Computed values

1. Mo3CoNi2Si3 (space group Imm2), (010) surface, 4.0 Å film: r²SCAN surface energy 2.03 J/m²
2. ZnSnSbBi (space group R3m, #160), (11-20) slab, film 6.8 angstroms in thickness: r²SCAN work function 4.82 eV
3. NbWMo (space group I4mm, #107): GGA-PBEsol volume 16.1 Å³ per atom
4. ordered Mg0.2Cd0.8Te (space group R3m, #160), (11-20) slab, film 9.2 angstroms in thickness: SG4 ionization potential 5.28 eV
5. ordered Mg2Si0.25Ge0.75 (space group Pm-3m, #221), Sb incorporated on the Ge sublattice, on 1 of 6 sublattice sites: LAK (remark: doubtful: it includes the strain energy of another functional's geometry) substitution energy 0.41 eV
6. Hf3ZrTi2Ag6 (space group Cmm2, #35): GGA-PBEsol bulk modulus 130 GPa
7. Mg2CdZnSe4 (space group P3m1), (11-20) surface, 10.4 Å film: HSE calculated band gap 2.91 eV
8. Ti3WSi8 (space group C222), neutral Ti vacancy (site 1 of 2), 24-atom cell, from the pure elements: LDA (remark: doubtful: it includes the strain energy of another functional's geometry) formation energy 3.70 eV
9. Co5Pt3Ni6 (space group P3m1, #156): HSE (remark: doubtful: the cells may be in different spin or electronic states, so their differences needn't come from the stated change) density of states within about 0.4 eV of the Fermi level 0.437 states/eV per atom, spin polarisation near the Fermi level -45.38 %, largest spin moment on one atom 2.220 μB
10. HfCu4Zn4 (space group I4/mmm, #139), (100) slab, film 16.8 angstroms in thickness: vdW-DF2 density of states within about 0.2 eV of the Fermi level 0.380 states/eV per atom
11. ZnInGeAs3 (space group Cm, #8), (010) slab, film 8.2 angstroms in thickness: LDA calculated band gap 0.45 eV
12. Mo2CrMn3 (space group R-3m), neutral Mn-on-Mo antisite, 24-atom cell, from the pure elements: GGA-PBEsol formation energy 0.33 eV